DFT-PBEsol run on Ca2Rh3Ni (R-3m) finished: electronic DOS in a window of about ±0.2 eV centered on the Fermi energy = 0.900 states/eV per atom
OFR2 run on PtY2N2 (I4/mmm) finished: electronic DOS in a window of about ±0.2 eV centered on the Fermi energy = 0.116 states/eV per atom
optB88-vdW run on MoHfN2 (Pnnm) finished: electronic DOS in a window of about ±0.2 eV centered on the Fermi energy = 0.420 states/eV per atom
MS2 run on AlMo (P63/mmc) finished: electronic DOS in a window of about ±0.2 eV centered on the Fermi energy = 0.618 states/eV per atom, average band velocity magnitude at E_F = 6.138 10⁵ m/s
DFT-HSE06 run on Ti4C2AsP (P-6m2), on the lattice of Ti4C2SbP finished: electronic DOS in a window of about ±0.2 eV centered on the Fermi energy = 0.531 states/eV per atom
DFT-PBEsol run on VSiC2 (R3m) finished: electronic DOS in a window of about ±0.2 eV centered on the Fermi energy = 0.529 states/eV per atom, average band velocity magnitude at E_F = 2.544 10⁵ m/s, modulus of rigidity (Hill average) = 94.61 GPa, VRH Young's modulus = 247.2 GPa, stiffness matrix element C11 = 403.6 GPa, stiffness matrix element C12 = 133.0 GPa
DFT-PBEsol run on Ni2TaB4 (Immm) finished: electronic DOS in a window of about ±0.2 eV centered on the Fermi energy = 0.391 states/eV per atom, modulus of rigidity (Hill average) = 143.5 GPa, VRH Young's modulus = 369.6 GPa, Poisson's ratio from the Hill-averaged bulk and shear moduli = 0.287, aggregate compressional wave velocity V_P = 7.102 km s⁻¹, isotropic aggregate V_S = 3.878 km s⁻¹
SCAN run on epsilon-dititanium nitride, +0.75% axial strain in the [110] direction finished: electronic DOS in a window of about ±0.2 eV centered on the Fermi energy = 0.463 states/eV per atom